Simulation summary

rhombohedral Zr2NiAl3 (space group R-3m), (10-11) surface plane / r²SCAN / r²SCAN adsorption energy of F: -2.164 eV
tetragonal Ag2CuPTe4 (space group I-4), Br at an interstitial site (Br_{i}) / the study of a defect (r²SCAN+rVV10, against HSE06's band edges) / ΔHf of the defect at EF = E_VBM + Eg/2 in its most favorable growth limit: 1.49 eV / interstitial E_f at EF = Eg/2 (elemental chemical potential): 0.41 eV
monoclinic Ag8Cd3Sn4WSe12S4 (space group Cm) / r²SCAN+rVV10 / calculated density: 5.72 g/cm^3 / formation energy with respect to competing phases: 126 meV atom⁻¹ / cohesive energy (E_coh): 3.32 eV atom⁻¹
tetragonal Cs2K4Zn2O5 (space group P4_2/mnm) / r²SCAN / mean atomic volume: 21.1 A^3/atom
tetragonal Hf2Be2Ga (space group P4/mbm), (310) surface plane / r²SCAN / surface energy σ: 2.31 J/m2
hexagonal V4SiC2 (space group P6_3/mmc) / r²SCAN / formation energy: -0.52 eV atom⁻¹
cubic Sc2OsRh (space group Fm-3m), (211) surface plane / r²SCAN+rVV10 / surface energy σ: 2.59 J/m2
monoclinic PaSbO5 (space group C2/c), neutral O monovacancy (V_{O}), O-rich / r²SCAN / energy of formation: 3.71 eV
orthorhombic PbTi2O6 (space group Pbcn) / the RPA on the rivals' mixture (on r²SCAN's orbitals) / RPA energy relative to competing phases: 5 meV atom⁻¹
monoclinic Ge7F16 (space group Cc) / r²SCAN / compression modulus: 17 GPa
orthorhombic Sr3Bi2O (space group Cmcm) / a learned potential, on slabs that it relaxed and DFT didn't / mean surface energy γ of the equilibrium morphology (slabs relaxed by ML force field, not by DFT): 0.61 J/m2 / area fraction of the dominant facet family in the Wulff shape (MLIP-relaxed slabs, no DFT relaxation): 22 % / flatness of the equilibrium crystal shape from slabs relaxed with a machine-learning potential rather than DFT: 1.208 / elongation of the equilibrium crystal shape from slabs relaxed with a machine-learned potential rather than DFT: 1.02 / Wulff shape sphericity (MLIP-relaxed slabs, no DFT relaxation): 0.95
half-Heusler ThNiSn / r²SCAN+rVV10 / calculated bandgap: 0.42 eV
orthorhombic Sc5Ni4Si6 (space group Immm) / r²SCAN / compression modulus: 133 GPa
Sc6RuBi2 (space group P-62m) / r²SCAN / calculated density: 6.28 g/cm^3 / formation energy with respect to competing phases: 3 meV atom⁻¹ / cohesive energy (E_coh): 4.50 eV atom⁻¹ / total density of states (TDOS) at EF: 0.70 per eV per atom
monoclinic Cs3GaSe3 (space group P2_1/c) / r²SCAN+rVV10 / mean atomic volume: 37.0 A^3/atom
cubic Hf3Zn3N (space group Fd-3m), native N interstitial (N_{i}) / r²SCAN / single-atom nitrogen binding energy in the host: 3.60 eV / ΔV_rel(N_i): 2.8 Å³ / N-induced change in net cell magnetic moment (one atom added): 2.39 μ_B
cubic Cu6ZnO8 (space group Fm-3m), (111) surface plane / r²SCAN / r²SCAN adsorption energy of O: 3.20 eV / OH adsorption energy (r2SCAN): 0.86 eV / difference in adsorption energy (O minus OH) at the r2SCAN level: 2.34 eV
Mg2HgS3 (space group Cmc21) / DD-r²SCANH with spin-orbit coupling / calculated bandgap: 3.66 eV
tetragonal Mn2ZnGa (space group P4/mmm) / r²SCAN / calculated density: 7.14 g/cm^3 / formation energy with respect to competing phases: -14 meV atom⁻¹ / cohesive energy (E_coh): 2.88 eV atom⁻¹ / total density of states (TDOS) at EF: 0.40 per eV per atom
Ba12NiRu3O28 (space group P1) / r²SCAN / mean atomic volume: 15.8 A^3/atom
monoclinic Sr2GaRuO6 (space group C2/m), (111) surface plane / r²SCAN / surface energy σ: 1.34 J/m2
triclinic LaFeGe (space group P-1) / r²SCAN / formation energy: -0.42 eV atom⁻¹
Ni3Sn-type ZrNi3, (10-10) surface plane, treated as non-magnetic / GGA-PBEsol / vacuum work function: 3.95 eV
Cd3ZnTe4 (space group I-42m), interstitial Cd / r²SCAN, against HSE06's band edges / donor ionisation energy (EC − ED): 0.27 eV / depth of the deepest CTL from the closest band edge: 0.41 eV
tetragonal Sc3Ru2Zn (space group P4/mmm) / r²SCAN / rigidity modulus: 52 GPa / tensile modulus: 136 GPa
alpha-PbO2-type tin dioxide (space group Pbcn), Co atom occupying a Sn lattice site (Co_{Sn}) / r²SCAN, against HSE06's band edges / donor ionisation energy (EC − ED): 1.85 eV / acceptor level above the VBM: 2.28 eV / depth of the deepest CTL from the closest band edge: 1.29 eV
tetragonal Cu3AlS4 (space group I-42m), neutral Cu monovacancy (V_{Cu}) / r²SCAN / change in total supercell magnetisation on introducing a vacancy: 0.00 μ_B
cubic magnesium thiochromite (MgCr2S4) (space group Fd-3m) / r²SCAN / calculated density: 3.23 g/cm^3 / formation energy with respect to competing phases: -25 meV atom⁻¹ / cohesive energy (E_coh): 4.17 eV atom⁻¹
Sr7CaCu16Si8Se32 (space group P1) / r²SCANh / calculated minimum direct band gap: 1.91 eV / calculated density: 4.89 g/cm^3 / formation energy with respect to competing phases: 35 meV atom⁻¹
D03 Fe3Co, S at an interstitial site (S_{i}) / r²SCAN / ΔV_rel(S_i): 20.4 Å³ / S-induced change in net cell magnetic moment (one atom added): 0.31 μ_B
RbSnTe3 (space group P-1) / an optimally tuned hybrid (PBE-based, with a spin-orbit correction) / calculated band gap indirectness (E_dir − Eg) from the optimally tuned hybrid: 0.00 eV
monoclinic Zr2NiAs (space group P2_1/m) / r²SCAN / total magnetic moment per atom: 0.00 μB/atom